First-principles data

Crystal & Symmetry & Case & Functional & Remark & Overall reaction energy per removed atom [eV] \\
\hline
amorphous-phase GaF3 & - & reaction Ga* + 3 F* + 2 C2H6(g) → Ga vacancy + GaF(C2H5)2(g) + 2 HF(g) at a top Ga atom (originally bonded to 5 F), A = 1.39 nm² per surface cell & RPBE//r²SCAN+rVV10 & r2SCAN+rVV10 missed its lab check on which materials etch; one site of one small amorphous model & 3.38 \\
ZrF4 (bulk) & C2/c & etch reaction ZrF4(s) + PEt3(g) → ZrF4(PEt3)(g) & rev-vdW-DF2//r²SCAN+rVV10 & only r2SCAN+rVV10 has a lab check's verdict & 1.04 \\